{"compound": "Al1 As1 Ga5 N5", "space_group": "Cm, monoclinic", "system": "C_N defect (site 3 of 5), 1 out of 15", "method": "r2SCAN+D4", "density of states within about 0.4 eV of the Fermi energy [states/eV per atom]": 0.024}
{"compound": "ordered InAs0.4Sb0.6", "space_group": "C2/m, monoclinic", "method": "PBEsol", "density of states within about 0.4 eV of the Fermi energy [states/eV per atom]": 0.531}
{"compound": "VPt3", "space_group": "Pm-3m", "system": "Mg substituting for Pt, 16.7% Mg", "method": "HSE06", "density of states within about 0.4 eV of the Fermi energy [states/eV per atom]": 0.254, "spin polarization around the Fermi energy [%]": 60.60, "total spin moment per cell [μ_B]": 4.244, "largest local spin magnetic moment μ_spin [μ_B]": 2.106}
{"compound": "H1 Sn1 Ti3", "space_group": "Pm-3m, cubic", "system": "V_H^0 defect, supercell size: 35 atoms", "method": "r2SCAN", "density of states within about 0.4 eV of the Fermi energy [states/eV per atom]": 0.982}
{"compound": "Ag8 Rh1", "space_group": "I4/mmm, tetragonal", "system": "V_Ag^0 defect (next to 11 Ag and 1 Rh), supercell size: 27 atoms", "method": "PBEsol", "density of states within about 0.4 eV of the Fermi energy [states/eV per atom]": 0.499}
{"compound": "PtSe2", "space_group": "C2/m", "method": "LDA", "density of states within about 0.4 eV of the Fermi energy [states/eV per atom]": 0.195}
{"compound": "Rh2 Ti2 Y1", "space_group": "I4/mmm, tetragonal", "method": "BLYP", "density of states within about 0.4 eV of the Fermi energy [states/eV per atom]": 0.925}
{"compound": "ScHf2ZrN4", "space_group": "P2/m", "system": "S substituting for N (next to 3 Hf, 1 Sc and 2 Zr), 1 in 16", "method": "PBEsol", "density of states within about 0.4 eV of the Fermi energy [states/eV per atom]": 0.287}
{"compound": "Cu1 La4 O7", "space_group": "C2/m, monoclinic", "system": "Hf_La defect (8-fold site), 8.33% Hf doping", "method": "PBEsol", "density of states within about 0.4 eV of the Fermi energy [states/eV per atom]": 0.096}
{"compound": "ordered Ta0.25Nb0.75Se2", "space_group": "P-3m1, trigonal", "method": "r2SCAN+D3(BJ)", "density of states within about 0.4 eV of the Fermi energy [states/eV per atom]": 0.528, "ΔE_mix vs. P-3m1 TaSe2 and P-3m1 NbSe2 [meV per atom]": -1.826}
{"compound": "Si8 Ta2 Ti3 Zr3", "space_group": "Pm, monoclinic", "method": "GAM", "density of states within about 0.4 eV of the Fermi energy [states/eV per atom]": 0.466}
{"compound": "Al3 Cu4", "space_group": "R-3, rhombohedral", "method": "MN15-L", "density of states within about 0.4 eV of the Fermi energy [states/eV per atom]": 0.168}
{"compound": "Mo1 Nb1 W2", "space_group": "Fm-3m, cubic", "system": "Ta_Nb defect, 25% Ta doping", "method": "WC", "density of states within about 0.4 eV of the Fermi energy [states/eV per atom]": 0.445}
{"compound": "Nb2 Ta1 W8", "space_group": "C2/m, monoclinic", "method": "SOGGA", "density of states within about 0.4 eV of the Fermi energy [states/eV per atom]": 0.438}
{"compound": "Au2 In2 Sn3", "space_group": "I4mm, tetragonal", "system": "Hg_In defect (12-fold site), 1 out of 10", "method": "PBEsol", "density of states within about 0.4 eV of the Fermi energy [states/eV per atom]": 0.403}
{"compound": "Fe3 Ni4 Pd1 Pt4", "space_group": "Pm, monoclinic", "system": "Pd_Fe^0 defect (next to 6 Ni, 2 Pd and 4 Pt), supercell size: 24 atoms", "method": "HSE06", "density of states within about 0.4 eV of the Fermi energy [states/eV per atom]": 0.302, "spin polarization around the Fermi energy [%]": -26.79, "total spin moment per cell [μ_B]": 29.39, "largest local spin magnetic moment μ_spin [μ_B]": 3.650}